{"compound": "otherwise hydrogen-saturated 2×1 silicon (001) surface", "system": "band of the bend of GeH bonded to Ge and two Si (2 modes per cell) at the reacting site after the step SiH4(g) → SiH3* + H* (at the two atoms of one dimer (bare Ge and bare Ge)), 2.4 nm² cell", "method": "PBEsol", "remark": "the product may have lower forms", "intensity-weighted average harmonic wavenumber [cm^-1]": 541}
{"compound": "ScPdSi", "space_group": "Pnma", "system": "r2SCAN structure, axes b < a < c", "method": "HSE06 + Boltzmann transport with a constant relaxation time", "remark": "the same calculation in r2SCAN missed its lab check on Hall coefficients for a constant mean free path; so anisotropic that a polycrystal's value can lie far from the mean", "ordinary R_H at 295 K (H ∥ a, low-field limit, negative if electron-like) [×10⁻¹⁰ m³/C]": 4.67, "initial slope dρ_H/dB of the ordinary Hall resistivity for B ∥ b at 295 K (negative if electron-like) [×10⁻¹⁰ m³/C]": 4.02, "low-field ordinary Hall coeff. (295 K, B ∥ c, n-type negative) [×10⁻¹⁰ m³/C]": 4.02, "low-field ordinary Hall constant at 295 K, averaged over field directions (positive if hole-like) [×10⁻¹⁰ m³/C]": 4.23}
{"compound": "hydroxylated MgO(111), with 13.1 bridging OH per nm²", "system": "etch step *Mg + *OH + HCl(g) → *Mg-Cl + H2O(g) (HCl turning OH into H2O), 0.91 nm² cell", "method": "rev-vdW-DF2//r2SCAN+rVV10", "remark": "not checked against measurements", "relative energy of the separated products (separated reactants = 0) [eV]": -0.34, "final-state energy relative to the separated reactants (products still adsorbed) [eV]": -0.79, "desorption energy E_des of the volatile product [eV]": 0.45}
{"compound": "clean (110) surface of RuAl", "system": "surface Ru atom (bonded to 6 Al and 4 Ru, and to C of the adsorbate; 0.1 Å above the adsorbate-free surface's top heavy atom; one of 2 alike) beside intact adsorbed CF2, coverage 1.00 per nm²", "method": "r2SCAN ΔSCF on r2SCAN+rVV10 geometries", "remark": "its lab check passed, but had no case like this; its calibration, in a metal, may not carry over; at best metastable, as a reacted form is lower", "E_B(Ru 3d5/2) (E_F = 0, calibrated to one experimental line) [eV]": 278.94}
{"compound": "silylation channel of the gas-phase SiH3I + SiH4 reaction leading to Si2H6 + HI", "method": "CCSD(T)//ωB97X-D3(BJ)", "remark": "not checked against measurements", "298 K reaction enthalpy [kJ/mol]": 76.8}
{"compound": "*PF2 → *PF + *F on CoSi2(111) (Si-terminated)", "method": "r2SCAN+rVV10//rev-vdW-DF2", "remark": "not checked against measurements", "ΔE_rxn (species adsorbed separately) [eV]": -0.57}
{"compound": "(2×1)-reconstructed Si0.5Ge0.5(100) with each dimer atom capped by one Cl", "system": "reaction Cl* + SiH4 → H* + SiH3Cl, 1.22 nm² cell", "method": "optB88-vdW//r2SCAN+rVV10", "remark": "not checked against measurements; one random arrangement of the alloy", "adsorbed-product state energy with respect to the isolated reactants [eV]": -0.17, "overall energy change of reaction from isolated reactants to isolated products [eV]": -0.13}
{"compound": "reaction Ni(CO)4* → Ni(CO)3* + CO* on Al/Ni-terminated NiAl(110) precovered with 2.1 C2H5 per nm²", "system": "0.94 nm² cell", "method": "harmonic transition-state theory on r2SCAN+rVV10//rev-vdW-DF2", "remark": "the same calculation in rev-vdW-DF2 missed its lab check on clean surfaces' barriers; no saddle was found on the path; may be too fast, as any rise to the separated fragments isn't counted", "log10 of the reactive sticking coefficient at 300 °C, neglecting site blocking by the layer": 0.0}
{"compound": "an isolated pair of neutral Si and Y atoms", "system": "lowest electronic state found, classical scattering by the repulsive part of the potential, by centre-of-mass energy", "method": "scalar-relativistic MP2", "remark": "not checked against measurements; less sure, as one determinant describes the pair poorly", "momentum-transfer cross section at 100 eV [Å²]": 3.94, "momentum-transfer cross section at 300 eV [Å²]": 2.27, "momentum-transfer cross section at 1000 eV [Å²]": 1.07, "momentum-transfer cross section at 3000 eV [Å²]": 0.506}
{"compound": "underdense amorphous InGaZnO4 of density 5.53 g/cm³", "system": "Ga atom (neighbours O at 1.84, 1.87 and 1.87 Å; H at 1.56 Å; nearest metal Zn at 3.14 Å; 1.56 Å from the defect) at an O vacancy holding one H (charge -1; as H on metal; the missing O was bonded to 1 In and 2 Ga; nearest metals Ga at 1.6 Å, In at 2.3 Å, Ga at 2.6 Å, Zn at 3.5 Å and Ga at 3.5 Å)", "method": "LAK ΔSCF on r2SCAN geometries", "remark": "not checked against measurements; a learned potential made the glass; metals trap two of the electrons, and in HSE06 such forms are almost never as stable as charge +1; includes a lasting rearrangement of the glass; without the cell's charged background, about 0.2 eV higher per unit of positive charge", "Ga 2p core-level binding energy shift relative to the Ga average in the defect-free film [eV]": 0.08}
{"compound": "amorphous Ga-Zn mixed oxide with a molar Ga-to-Zn ratio of 1:1", "system": "Zn atom (neighbours O at 1.92, 1.93, 1.97 and 2.02 Å; nearest metal Ga at 2.93 Å; 4.9 Å from the defect) at an O vacancy holding one H (charge 0; as H on metal; the missing O was bonded to 2 Ga and 1 Zn; nearest metals Ga at 1.9 Å, Ga at 1.9 Å, Zn at 2.0 Å, Ga at 3.6 Å and Ga at 3.6 Å)", "method": "r2SCAN", "remark": "not checked against measurements; a learned potential made the glass; it may ionize in a larger cell; the isotropic part lacks core polarization; this form is never the stable one in HSE06", "Fermi contact term a_iso for ⁶⁷Zn [MHz]": 17.1, "principal ⁶⁷Zn hyperfine coupling constant of smallest magnitude [MHz]": 16.2, "zinc-67 principal hyperfine parameter A of intermediate magnitude [MHz]": 16.8, "⁶⁷Zn hyperfine coupling A_zz (largest-magnitude principal value) [MHz]": 18.4}
{"compound": "germanium (100)-(2×1) surface with one OH group and one hydrogen atom per dimer and the groups lined up on one side of the row", "system": "band of the antisymmetric Hf-N stretch of N bonded to two C and Hf (mixed with the rock of CH3 bonded to N; one mode per cell) at the reacting site after the step O-H* + Hf(NMe2)4 → O-Hf(NMe2)3* + HNMe2, 1.3 nm² cell", "method": "r2SCAN+rVV10", "remark": "the product may have lower forms", "average length of the bonds undergoing the stretching vibration [Å]": 2.019, "Cartesian interatomic force constant along the bond [eV/Å²]": 19.5, "fraction of the band's vibrational character from the assigned motion [%]": 49}